DFT results

crystal  space group  case  method  remark  result
TaNi2In  Fm-3m  -  DFT (LDA)  -  volume 13.8 Å³/atom
LaAuZnSb₂  P3m1, trigonal  -  DFT-PBEsol  without LO-TO splitting  highest zone-center phonon 180 cm-1
LaZn3Ga  I4mm  -  r2SCAN+rVV10  -  volume 19.2 Å³/atom
Zr2TiSb  P4/mmm  -  DFT-r2SCAN  -  density of states within about 0.2 eV of the Fermi level 0.995 states/eV per atom; mean Fermi velocity 3.398 10⁵ m/s; Drude plasma energy (mean over directions) 4.325 eV; Drude plasma energy (in the basal plane) 4.332 eV; Drude plasma energy (along c) 4.313 eV; resistivity times mean free path, ρλ (mean over directions) 11.39 10⁻¹⁶ Ω m²
TiPtNiZn  I4̄m2, tetragonal  -  mBEEF  doubtful: it includes the strain energy of another functional's geometry  formation energy -0.71 eV/atom
Cs₂SrMg₂S₄  C2/m, monoclinic  biaxial ε_∥ = -1.6%, (001) plane  DFT-HSE06  -  theoretical smallest direct gap 3.784 eV; energy relative to the unstrained cell 3.112 meV/atom; mean in-plane stress, positive in tension -1.066 GPa
LiBaP  P4/nmm  -  SevenNet-l3i5 (machine-learned potential)  -  elastic constant C44 22.34 GPa; Poisson's ratio (Hill average) 0.232; longitudinal speed of sound in a polycrystal 4.146 km/s; transverse speed of sound in a polycrystal 2.450 km/s; elastic Debye temperature 276.7 K
SrNi₂Si₂  I4/mmm, tetragonal  -  DFT-HSE06  -  volume 16.7 Å³/atom
ThOHCl  R3̄m, rhombohedral  -  r2SCAN+D3(BJ)  -  lattice constant a 3.915 Å; lattice constant c 30.32 Å; density 7.041 g/cm³; mean distance to the nearest neighbour 2.438 Å
Ga7P3As4  R3m  -  DFT-r2SCAN  -  hole mass (harmonic mean over directions) 0.194 m_e
Ba₄H₄At₃I  I4mm, tetragonal  -  DFT-r2SCAN  without LO-TO splitting  highest zone-center phonon 819 cm-1
MgCu₂GeTe₄  I4̄2m, tetragonal  -  DFT-r2SCAN  -  volume 28.4 Å³/atom
ordered In₀.₅Al₀.₅Pb  P4/mmm, tetragonal  -  DFT-r2SCAN  -  density 8.523 g/cm³; mean distance to the nearest neighbour 3.227 Å; lattice constant a 3.536 Å; lattice constant c 8.667 Å; mean distance from the Pb site to its 13 nearest neighbours 3.420 Å
Mg₄CuGa  I422, tetragonal  biaxial ε_∥ = +3%, (100) plane  MS-B86bl  -  density of states within about 0.2 eV of the Fermi level 0.353 states/eV per atom; energy relative to the unstrained cell 3.728 meV/atom; mean in-plane stress, positive in tension 1.241 GPa
Ir5Al4Ge  P4/mmm  -2% uniaxial strain along [110]  DFT-HSE06  -  theoretical band gap 0.00 eV
LiO  P4₂/mnm, tetragonal  -  HSE06+BSE  -  binding energy of the lowest direct exciton 3.846 eV; energy of the lowest bright exciton 4.944 eV
Hf₂PtS₅Se  P3m1, trigonal  -1% uniaxial strain parallel to [11̄00]  r2SCAN+D3(BJ)  without LO-TO splitting  highest zone-center phonon 339 cm-1
zinc-blende Si₀.₅Ge₀.₅  F4̄3m, cubic  +1.2% uniaxial strain parallel to [001]  DFT-HSE06  -  lowest optical phonon at the zone centre (negative if imaginary) 419.4 cm⁻¹
GdCuO₂  P6₃/mmc, hexagonal  -  BLYP+U  -  largest spin moment on one atom 6.835 μB
Ti₃CuRh₂  P4/mmm, tetragonal  -  vdW-DF-cx  -  density of states within about 0.2 eV of the Fermi level 1.121 states/eV per atom
Be₆S₅O  P31m, trigonal  -  DD-r2SCANH  -  theoretical band gap 5.16 eV
RbO₂Cl  Cmcm, orthorhombic  -  HISS+SOC  -  theoretical band gap 5.17 eV
Rb₄Li₂BiSb  Amm2, orthorhombic  -  DFT (LDA)  -  hole mass (harmonic mean over directions) 2.856 m_e; energy of mixing from Rb2LiBi and Rb2LiSb in the Cmcm structure 0.229 meV/atom
AlNiP  I4/mmm, tetragonal  -  PET-OMat-S (machine-learned potential)  -  shear modulus (Hill average) 29.90 GPa; Young's modulus (Hill average) 82.89 GPa; elastic constant C11 176.0 GPa; elastic constant C12 56.59 GPa; elastic constant C13 99.93 GPa; elastic constant C33 283.2 GPa